- orthorhombic Zr-Cr-Cu compound Zr₃Cr₂Cu in Cmmm: DFT (r2SCAN) density ρ 6.711 g/cm³, average nearest-neighbor distance 2.837 Å, a-axis lattice constant 4.738 Å, unit-cell parameter b 14.29 Å, lattice parameter c 3.224 Å, average distance from the Cr site to its 8 nearest neighbors 2.888 Å
- cubic Ti-V-Mn compound TiV₂Mn in Fm-3m: DFT (r2SCAN) (remark: doubtful: a missing or small moment may come from starting with too little spin, or none) density ρ 6.531 g/cm³, average nearest-neighbor distance 2.566 Å, a-axis lattice constant 5.927 Å, average distance from the Mn site to its 8 nearest neighbors 2.566 Å
- trigonal Al₅As₃N₇P in P3m1: DFT (r2SCAN) density ρ 3.535 g/cm³, average nearest-neighbor distance 1.944 Å, a-axis lattice constant 3.175 Å, lattice parameter c 26.30 Å, As-site bond distance averaged over the first neighbor shell 2.319 Å
- Nb11Cr in Cmmm: DFT (r2SCAN) density ρ 8.511 g/cm³, average nearest-neighbor distance 2.778 Å, a-axis lattice constant 4.635 Å, unit-cell parameter b 13.82 Å, lattice parameter c 6.540 Å, average distance from the Cr site to its 8 nearest neighbors 2.775 Å
- cubic BaO₆SrTiZr in F-43m, +3% uniaxial strain parallel to [001]: DFT (r2SCAN) density ρ 5.594 g/cm³, average nearest-neighbor distance 2.167 Å, shortest Sr–X distance (X in the first shell) 2.856 Å, maximum distance from Sr to its first-shell neighbors 2.909 Å, mean ε_trans -0.645 %
- orthorhombic Ir-Ni-Ag-Al compound IrNi₆AgAl₈ in Cmmm: DFT-PBEsol density ρ 7.247 g/cm³, average nearest-neighbor distance 2.498 Å, a-axis lattice constant 5.807 Å, unit-cell parameter b 23.81 Å, lattice parameter c 2.877 Å, average distance from the Ir site to its 12 nearest neighbors 2.713 Å
- Sc2PtAl4Si2 in I4/mmm: DFT (r2SCAN) density ρ 4.740 g/cm³, average nearest-neighbor distance 2.580 Å, a-axis lattice constant 4.088 Å, lattice parameter c 18.82 Å, average distance from the Si site to its 9 nearest neighbors 2.786 Å
- tetragonal Au₂CdSe₄Si in I-42m: DFT (r2SCAN) density ρ 6.968 g/cm³, average nearest-neighbor distance 2.430 Å, a-axis lattice constant 5.888 Å, lattice parameter c 11.69 Å, average distance from the Au site to its 4 nearest neighbors 2.602 Å